crystal & symmetry & system & theory & remark & result \\
\hline
Nb1 W3 & Immm & - & PET-OMat-S (machine-learned potential) & - & heat of formation -0.04 eV atom⁻¹ \\
Co1 Se1 & - & 2D sheet, 2L, θ = 180°, Se atop Co & HSE06 & doubtful & work function φ 4.62 eV \\
Bi1 In1 & P2/m & 3/3 SL & r2SCAN & - & calculated energy band gap 0.00 eV \\
Mo1 N1 Nb1 & P4/nmm & - & PBEsol+DMFT & - & largest screened d-shell local moment in the paramagnetic phase 0.067 Bohr magnetons; max. d-shell μ_inst 1.725 Bohr magnetons; quasiparticle mass renormalization 1.096 \\
Ag2 P2 Sn1 & P3̄m1 & - & r2SCAN & - & D(E) averaged from about 0.4 eV below to about 0.4 eV above EF 0.367 states/eV per atom \\
Al1 P1 Sb1 Tl1 & Pmm2 & - & PBEsol & - & heat of formation 0.03 eV atom⁻¹ \\
CoPdMnNi & P3m1 & 3 + 3 superlattice & PBEsol & doubtful & calculated energy band gap 0.00 eV \\
Ca1 I1 Mg1 Sb1 & - & 2D sheet, bilayer, parallel stacking, I over Sb & HSEsol & - & valence band maximum below the vacuum level 5.62 eV \\
Ge1 Si3 Sr4 & Pmm2 & - & PBEsol & - & D(E) averaged from about 0.4 eV below to about 0.4 eV above EF 0.416 states/eV per atom \\
Al1 Mg1 Pt1 & P6₃/mmc & - & revTPSS & - & D(E) averaged from about 0.4 eV below to about 0.4 eV above EF 0.306 states/eV per atom \\
Mn1 Mo2 O8 Zn1 & P1̄ & 2/2 SL & r2SCAN & - & maximum local spin moment 4.371 Bohr magnetons \\
Mg4PdPtCu6 & R-3m & 1 + 1 superlattice & MACE-MPA-0 (machine-learned potential) & - & B0 100 GPa \\
HfRh2P2 & P-3m1 & - & PBEsol & - & heat of formation -1.03 eV atom⁻¹ \\
Ag1 As1 Ga3 P1 Se2 & Pmm2 & 3/3 SL & PET-MAD-S 1.6 (machine-learned potential) & - & heat of formation -0.49 eV atom⁻¹ \\
Ag1 Li1 Mg1 Y1 & F4̄3m & 1/1 SL & LDA & - & D(E) averaged from about 0.4 eV below to about 0.4 eV above EF 0.842 states/eV per atom \\
Bi1 Ge1 P1 Sn1 Zn1 & P1 & - & PET-MAD-S 1.6 (machine-learned potential) & - & Voigt–Reuss–Hill shear modulus 19.94 GPa; polycrystalline Young's modulus (Hill) 52.78 GPa; maximum zone-centre vibrational frequency of the computational cell 310.3 cm-1; Poisson's ratio (Voigt–Reuss–Hill average) 0.324; polycrystalline longitudinal sound velocity 3.402 km/s; polycrystalline transverse sound velocity 1.736 km/s \\
Au1 Rh1 Ta1 & I4mm & - & PBEsol & - & D(E) averaged from about 0.4 eV below to about 0.4 eV above EF 0.550 states/eV per atom \\
Ba4CuAuAs2 & P4/nmm & 2 + 2 superlattice & SevenNet-0 (machine-learned potential) & - & heat of formation -0.78 eV atom⁻¹ \\
V4MnCrAl2 & Pmmm & 2 + 2 superlattice & PBEsol & - & D(E) averaged from about 0.4 eV below to about 0.4 eV above EF 1.055 states/eV per atom \\
P1 Ru1 Se1 & P2₁/c & - & PBEsol & - & hole effective mass (harmonic mean over directions) 0.548 m_e \\
Hf1 In1 Ti3 Zr3 & P6̄m2 & 1/1 SL & r2SCAN & - & volume per atom 20.7 Å³ per atom \\
Au1 Cu1 Ga2 Ta8 & P422 & 1/1 SL & PBEsol & - & volume per atom 16.7 Å³ per atom \\
Ca1 Ce3 S2 Se2 & Cmmm & 1/1 SL & PET-OMat-S (machine-learned potential) & - & Debye temperature (elastic) 288.1 K \\
Cu4 Ge1 S2 Sn1 Te4 & Pmn2₁ & 2/2 SL & r2SCAN & - & D(E) averaged from about 0.4 eV below to about 0.4 eV above EF 0.275 states/eV per atom \\